First-principles data

## trigonal Nb1 Se2 Ta1 Te2 (P3m1, #156)
rev-vdW-DF2 results
energy of formation: -0.6 eV/atom

## tetragonal Ag1 As2 In3 Se2 (P-4m2, #115)
PBEsol results
energy of formation: -0.3 eV/atom

## CoRu (Pmm2)
MACE-MPA-0 (machine-learned potential) results
energy of formation: 0.2 eV/atom

## orthorhombic Al2 Mo1 Ti1 (Amm2, #38)
optB88-vdW results
remark: doubtful: it includes the strain energy of another functional's geometry
energy of formation: -0.3 eV/atom

## MoS3 (Pm-3m)
PBEsol results
energy of formation: 0.0 eV/atom
expt.: MoS3 (phase not stated): formation enthalpy = -61 kcal/mol, or -0.661 eV/atom (298 K)

## trigonal Hg1 Se1 Sn2 Te2 (P-3m1, #164)
PET-OMAD-S (machine-learned potential) results
energy of formation: -0.3 eV/atom

## In3Ag5O4 (C2/m)
SevenNet-0 (machine-learned potential) results
energy of formation: -0.4 eV/atom

## orthorhombic Bi2 Ge1 Se1 Te3 (Imm2, #44)
PBEsol results
energy of formation: -0.1 eV/atom

## K2TaNbO6 (P4mm)
PBEsol results
energy of formation: -2.7 eV/atom

## In2AlBi3 (P3m1)
RPBE results
remark: doubtful: it includes the strain energy of another functional's geometry
energy of formation: 0.0 eV/atom

## Cu2InGaO4 (P-3m1)
r2SCAN+D3(BJ) results
energy of formation: -1.4 eV/atom

## tetragonal cobalt tantalate (CoTa2O6) (P42/mnm, #136), ferromagnetic order
PBEsol results
energy of formation: -2.4 eV/atom

## AlSb (P63/mmc)
PET-MAD-S 1.6 (machine-learned potential) results
energy of formation: 0.0 eV/atom
expt.: AlSb (sphalerite, F-43m): formation enthalpy = -12.44 kcal/mol (298 K, extrapolated from 800 K with constant ΔCp, solid-electrolyte emf)

## cubic ZrO2 (Fm-3m)
PBE results
energy of formation: -3.3 eV/atom
expt.: ZrO2 (baddeleyite, P21/c): formation enthalpy = -258.2 kcal/mol, or -3.732 eV/atom

## orthorhombic Cd1 Sb4 Zn1 (F222, #22)
PET-OMat-S (machine-learned potential) results
energy of formation: 0.0 eV/atom

## tetragonal Al2 Ga1 N4 Sc1 (P4/mmm, #123)
PET-OMat-S (machine-learned potential) results
energy of formation: -1.0 eV/atom

## Mg2CrNi5B2 (P4/mbm)
PBE results
energy of formation: -0.2 eV/atom

## rhombohedral Al1 Au1 Br4 (R-3m, #166)
rVV10 results
energy of formation: -0.6 eV/atom

## monoclinic Ge1 Ni3 Ru1 Si3 (Pm, #6)
PW91 results
remark: doubtful: it includes the strain energy of another functional's geometry
energy of formation: -0.5 eV/atom

## Ge1 Hg1 I4, freestanding sheet
PBEsol results
energy of formation: -0.5 eV/atom

## rhombohedral Ge1 Li2 Se6 W1 (R3, #146)
PET-MAD-S 1.6 (machine-learned potential) results
energy of formation: -0.5 eV/atom

## Pd2B (I4/mcm)
PBEsol results
energy of formation: -0.1 eV/atom

## Sr2HfTiO6 (Amm2)
PBE results
remark: doubtful: it includes the strain energy of another functional's geometry
energy of formation: -3.2 eV/atom

## rhombohedral Cu1 Nb1 (R-3m, #166)
PBEsol results
energy of formation: 0.3 eV/atom